hexagonal GaAu2Ca (space group P6_3/mmc, no. 194) was studied in r2SCAN, where its interband ε2 (0.5 eV) equals 53, its interband ε2 (0.75 eV) equals 68, its interband ε2 (1 eV) equals 47, its interband ε2 (1.25 eV) equals 23, its interband ε2 (1.5 eV) equals 14 and its interband ε2 (2 eV) equals 6.4. Within r2SCAN, tetragonal SnIn9Ca2 (space group P4/mmm, no. 123) is found to have an interband ε2 (3 eV) of 7.4 and an interband ε2 (5 eV) of 2.6. Within r2SCAN, tetragonal MnTaHf (space group I4mm, no. 107) is found to have an interband ε2 (0.5 eV) of 53, an interband ε2 (0.75 eV) of 34, an interband ε2 (1 eV) of 16, an interband ε2 (1.25 eV) of 15, an interband ε2 (1.5 eV) of 21 and an interband ε2 (2 eV) of 27. Within r2SCAN, cubic CuCo4Hf (space group F-43m, no. 216) is found to have an interband ε2 (0.5 eV) of 57, an interband ε2 (0.75 eV) of 66, an interband ε2 (1 eV) of 71, an interband ε2 (1.25 eV) of 32, an interband ε2 (1.5 eV) of 38 and an interband ε2 (2 eV) of 19. Within r2SCAN, ScCo2Al (space group Pmma) is found to have an interband ε2 (3 eV) of 15 and an interband ε2 (5 eV) of 7.1. Within r2SCAN, monoclinic SnPd2Ca2 (space group C2/c, no. 15) is found to have an interband ε2 (3 eV) of 6.8 and an interband ε2 (5 eV) of 5.6. orthorhombic Zn2Au (space group Cmcm, no. 63) was studied in r2SCAN, where its interband ε2 (3 eV) equals 14 and its interband ε2 (5 eV) equals 3.9. hexagonal GaZnSc (space group P6_3/mmc, no. 194) was studied in r2SCAN, where its interband ε2 (3 eV) equals 14 and its interband ε2 (5 eV) equals 13. Ti2Pt4Cu3 (space group C2/m) was studied in r2SCAN, where its interband ε2 (0.5 eV) equals 50, its interband ε2 (0.75 eV) equals 35, its interband ε2 (1 eV) equals 28, its interband ε2 (1.25 eV) equals 30, its interband ε2 (1.5 eV) equals 35 and its interband ε2 (2 eV) equals 30. orthorhombic In5Mg (space group Cmmm, no. 65) was studied in r2SCAN, where its interband ε2 (0.5 eV) equals 206, its interband ε2 (0.75 eV) equals 131, its interband ε2 (1 eV) equals 78, its interband ε2 (1.25 eV) equals 55, its interband ε2 (1.5 eV) equals 30 and its interband ε2 (2 eV) equals 14. CaZnGa3 (space group I4mm) was studied in r2SCAN, where its interband ε2 (0.5 eV) equals 13, its interband ε2 (0.75 eV) equals 16, its interband ε2 (1 eV) equals 18, its interband ε2 (1.25 eV) equals 16, its interband ε2 (1.5 eV) equals 21 and its interband ε2 (2 eV) equals 31. tetragonal Ga4AgPt3La2 (space group P-4m2, no. 115) was studied in r2SCAN, where its interband ε2 (3 eV) equals 7.0 and its interband ε2 (5 eV) equals 7.3.